formula  space group  system  method  remark  surface energy per unit area [J m-2]  experiment
CdGeO3 (cadmium metagermanate)  R-3c  (11-20) surface plane, 7.9 Å thick film  rev-vdW-DF2  doubtful: it includes the strain energy of another functional's geometry  1.01  -
bcc indium  -  (001) surface plane, 5.7 Å thick film  revPBE  doubtful: it includes the strain energy of another functional's geometry  0.33  In (phase not stated): mean surface energy 0.674 J/m² (high temperature, printed temperature unit doubtful)
hafnium tantalum carbide HfTaC2  R-3m  (11-20) surface plane, 8.0 Å thick film  MACE-MPA-0 (machine-learned potential)  -  3.04  -
CuPt-type GaAs0.5Sb0.5  -  (11-20) surface plane, 6.3 Å thick film  DFT (PBEsol)  -  0.61  -
NiAs-type vanadium phosphide  -  (10-10) surface plane, 13.4 Å thick film  DFT (PBEsol)  -  1.93  -
As3BIn2  P3m1  (11-20) surface plane, 8.1 Å thick film  PET-OMat-S (machine-learned potential)  -  0.10  -
Ga3AlAs4  Cm  (010) surface, 6.1 Å film  PET-MAD-S 1.6 (machine-learned potential)  -  0.77  -
ordered Mg0.5Cd0.5S0.5Se0.5  P3m1  (11-20) surface plane, 8.4 Å thick film  SevenNet-0 (machine-learned potential)  -  0.35  -
GeSi3TaTi  C2  (100) surface plane, 8.4 Å thick film  AM05  doubtful: it includes the strain energy of another functional's geometry  2.11  -
As3P  R-3m  (10-11) surface plane, 5.4 Å thick film  PET-OMAD-S (machine-learned potential)  -  0.16  -
AlB2-type YB2  P6/mmm  (11-20) surface, 6.5 Å film  PET-OMat-S (machine-learned potential)  -  1.79  -
ordered Sc0.5Al0.5N  P4/mmm  (110) surface plane, 10.7 Å thick film  DFT (r2SCAN)  doubtful: it includes the strain energy of another functional's geometry  1.08  -
NiCuO4  Imma  (110) surface, 6.0 Å film  DFT (PBEsol)  -  0.87  -
NbP  I41md  (110) surface, 4.7 Å film  PET-MAD-S 1.6 (machine-learned potential)  -  2.10  -
cubic scandium dodecaboride  -  (001) surface plane, 7.4 Å thick film  PW91  doubtful: it includes the strain energy of another functional's geometry  3.86  -
rutile VO2  P42/mnm  (001) surface, 4.3 Å film  DFT (PBE)  -  1.41  -
OsRhAl2  Fm-3m  (110) surface, 12.7 Å film  DFT (PBEsol)  -  2.61  -
theta-tantalum nitride  -  (11-20) surface plane, 10.3 Å thick film  DFT-LDA  doubtful: it includes the strain energy of another functional's geometry  3.59  -
CoFe  Cmmm  (010) surface, 12.0 Å film  PET-OMat-S (machine-learned potential)  -  2.30  -
MgZn2O3  Imm2  (010) surface, 19.4 Å film  DFT (PBEsol)  -  1.07  -
wurtzite cadmium telluride  -  (11-20) surface plane, 9.3 Å thick film  DFT (PBE)  -  0.17  -
MgZn2S3  Cc  (010) surface, 17.2 Å film  DFT (PBEsol)  doubtful: it includes the strain energy of another functional's geometry  0.67  -
CaMgSi (calcium magnesium silicide)  P-6m2  (11-20) surface plane, 11.4 Å thick film  PET-MAD-S 1.6 (machine-learned potential)  -  1.06  -
LuF3  P-3m1  (11-20) surface, 3.9 Å film  PET-OMat-S (machine-learned potential)  -  0.16  -